First-principles data

## Ba2 Ir3 O8 [R-3m]
r²SCAN results
calculated band gap: 0.00 eV

## Ga2 Gd4 O9 [P21/c], ion: Cu, by: interstitial, directions: 1
a search for hops corrected in HSE06 (with a learned potential, which alone relaxed some or all structures) results
migration barrier for interstitial Cu along the easiest path, by HSE06: 0.75 eV

## La4Al2O [I4/mmm]
r²SCAN results
volume: 28.9 Å³/atom

## Ca1 Lu2 O4 [Pnma]
r²SCAN results
energy of formation: -3.63 eV/atom

## S2 Zr1 [R-3m]
the study of doping limits (r²SCAN+rVV10, against HSE06's band edges) results
n-type doping limit below the conduction-band bottom: -0.77 eV
p-type doping limit above the valence-band top: 0.93 eV

## Co1 Pd1 Si1 [Pnma]
r²SCAN results
volume: 12.4 Å³/atom

## Nd2NCl2F [Ibam], (010) surface
r²SCAN results
remark: 4f levels left out
ionization energy: 6.12 eV

## Li1 Pt3(110) surface [Pm-3m]
r²SCAN results
work function: 4.83 eV

## Al1 Cu1 Ho1 [P-62m]
r²SCAN results
volume: 18.6 Å³/atom

## O20 Sb12 Sn1 [I23]
r²SCAN results
energy of formation: -1.34 eV/atom

## MnFe3Al4 [P4/mmm]
r²SCAN results
energy of formation: -0.28 eV/atom

## Mn1 P1 Se3 [R-3]
r²SCAN+rVV10 results
energy of formation: -0.51 eV/atom

## La3 O18 Si6 W1 [P3]
HSE results
calculated least direct gap: 2.51 eV

## NaCu4S4 [P-3m1]
r²SCAN results
energy of formation: -0.48 eV/atom

## Ac1 O4 Ta1 [Cmc21]
r²SCAN results
shear modulus: 72 GPa
Young's modulus: 186 GPa

## Ag7 Cr8 Cu1 Hf8 S32 [Fmm2], gap: HSE06, wavelength: 589, thickness: 500
an independent-particle absorption spectrum (r²SCAN, shifted to HSE06's gap) results
calculated height of the onset of absorption above the band gap: 0.12 eV
refractive index at 589 nm: 3.40
birefringence at 589 nm: 0.178

## Al2 As3 In1(010) surface [Cc]
r²SCAN+rVV10 results
semilocal electron affinity: 3.71 eV
semilocal ionisation energy: 5.47 eV

## Bi1 Pd2 Sc5 [I4/mcm]
r²SCAN results
bulk modulus: 81 GPa

## Zr2MnFe3 [R-3m], neutral Fe vacancy
r²SCAN results
change of the net moment by a vacancy: -1.48 μB

## Pb3 Sn1(001) surface [P-4m2]
r²SCAN+rVV10 results
work function: 4.03 eV

## Bi4 S2 Te1 [R-3m]
r²SCAN+D4 results
volume: 30.6 Å³/atom

## Hg1 O6 Pb2 S1 [P-1]
r²SCAN results
net moment: 0.00 μB/atom

## C16 Ta8 V1 Zr7 [P-1]
r²SCAN results
energy of formation: -0.84 eV/atom

## FeAlTiO5 [C2/m]
r²SCAN+U results
net moment: 0.00 μB/atom

## SrCd3O4 [Cmmm]
HSE06 with spin-orbit coupling where it matters, at 300 K results
density-of-states mass of the electrons in HSE06: 0.20 mₑ

## Mn5 O13 Sr5(100) surface [P4/m], on: cation
r²SCAN+U results
remark: with the H2O split
adsorption energy of H2O on a metal or metalloid ion: -1.55 eV
adsorption energy of CO on a metal or metalloid ion less that of H2O: 1.18 eV

## Al1 In2 P3 [I-4m2], substitutional Pd impurity at the In site
r²SCAN, against HSE06's band edges results
defect's donor level, below the conduction-band bottom: 1.62 eV
defect's acceptor level, above the valence-band top: 0.88 eV
defect's deepest level, from the nearer band edge: 0.88 eV

## Nb1 Te2 [P63/mmc]
r²SCAN+D4 results
density: 6.82 g/cm³
energy above competing phases: -52 meV/atom
states at Fermi level: 0.29 per eV per atom
measured: Nb1 Te2 (C2/m): density 7.6 g/cm³

## Mn1 Ni8 O32 Rh15 [P1]
HSE results
energy of formation: -1.10 eV/atom

## Zn4BeS5 [I-4]
r²SCAN+rVV10 results
bulk modulus: 85 GPa

## Sn1 Ta3 [Fm-3m]
r²SCAN results
density: 14.79 g/cm³
energy above competing phases: 232 meV/atom
cohesive energy: 6.63 eV/atom
states at Fermi level: 1.10 per eV per atom

## Al4 As4 Cd1 S1 [R3m]
r²SCANh results
energy of formation: -0.71 eV/atom